Computed values

orthorhombic YBiO2Se (No. 63) was studied in LDA (remark: doubtful: it includes the strain energy of another functional's geometry), where its Bi2O2Se–Y2O2Se mixing energy (I4/mmm endmembers as reference) equals 18.55 meV/atom.